Calculated properties

YPd5Al2 (#139); r2SCAN; cell volume per atom 15.7 Å3/atom
UCo3 (#166); r2SCAN; cell volume per atom 13.8 Å3/atom